DFT results

Compound; Case; Functional; Remark; Integrated IR absorption intensity per cell, polarised along the surface normal [km/mol]
α-cristobalite SiO2(101) surface with 4.9 single silanol groups per nm²; band of the bend of OH bonded to Hf (2 modes per cell) at the reacting site before the step Hf-O-H* + Hf(NMe2)4 → Hf-O-Hf(NMe2)3* + HNMe2 (earlier: HfCl4 binds at O-H and loses Cl as HCl, then H2O replaces the grafted group's Cl with OH, releasing HCl (three times)), 1.6 nm² cell; rev-vdW-DF2; "not checked against measurements; less sure, as it couples to atoms that were held"; 4.1
a-InGaZnO4 (6.9 OH/nm²); "band of the rock of CH3 bonded to C (the highest in wavenumber of 3 such; one mode per cell) at the reacting site after the step O-AlMe(OiPr)* + H2O → O-Al(OH)(OiPr)* + CH4 (earlier: AlMe2(OiPr) monomer binds at O-H and loses Me as CH4), 1.2 nm² cell"; r2SCAN+rVV10; "not checked against measurements; one small patch, and a learned potential made the glass; the product may have lower forms"; 0.0
(001)-oriented silicon (2×1 surface, bare apart from the active site); "band of the bend of SiH bonded to two Si and Sn (the higher in wavenumber of 2 such; one mode per cell) at the reacting site before the step H* + H* → H2(g) (at the two atoms of one dimer (Si-H and Sn-H)), 2.4 nm² cell"; r2SCAN+rVV10; not checked against measurements; 0.0
β-Si3N4(0001) with 6.0 NH2 and 6.0 NH per nm²; "band of the antisymmetric N-H stretch of weakly hydrogen-bonded NH2 bonded to Hf and Si (mixed with the N-H stretch of weakly hydrogen-bonded NH bonded to two Si; one mode per cell) at the reacting site after the step N-H* + Hf(NMe2)4 → N-Hf(NMe2)3* + HNMe2, 1.5 nm² cell"; GGA-PBEsol; "not checked against measurements; the product may have lower forms"; 1.7